DFT results

compound	symmetry	system	theory	remark	result
2H-WSe2	-	Cl interstitial defect (Cl_i)	DD-RSH-CAM	a lower state may be missing; this method missed its lab check	highest stable charge 1 e; lowest stable charge -1 e
zinc-blende InAs	F-43m	Sn on As's site	DD-RSH-CAM	this method missed its lab check	highest stable charge 1 e
3C-SiC	F-43m	Fe on Si's site	DD-RSH-CAM	a charge may not be stable; this method missed its lab check	highest stable charge 2 e
rutile TiO2	P4_2/mnm, no. 136	Mg atom occupying a Ti lattice site (Mg_Ti)	hybrid DFT (HSE06)	a further charge may be stable	highest stable charge 0.00 e; lowest stable charge -2 e
B-Nb2O5	C2/c	Ga on Nb's site	hybrid DFT (HSE06)	a further charge may be stable	highest stable charge 0.00 e; lowest stable charge -2 e
alpha-AlF3	R-3c, no. 167	Sb atom occupying an Al lattice site (Sb_Al)	r2SCAN with HSE06 band edges	a further charge may be stable	highest stable charge 2 e; lowest stable charge -2 e
cubic C	Fd-3m, no. 227	Zr at a substitutional site (Zr_C)	hybrid DFT (HSE06)	-	highest stable charge 1 e; lowest stable charge -1 e
Ge on Se's site in free-standing monolayer 2H-MoSe2	-	-	dielectric-dependent range-separated hybrid r2SCAN	a charge is only barely stable	highest stable charge 1 e; lowest stable charge -2 e